DFT results

Calculations on Fe at an interstitial site in m-zirconium(IV) oxide (+3 charge state with 3 unpaired e⁻) with r2SCAN yield an on-site force constant of Fe (softest direction) of 9.7 eV/Å², an on-site force constant of Fe (intermediate direction) of 35.3 eV/Å² and an on-site force constant of Fe (stiffest direction) of 37.8 eV/Å².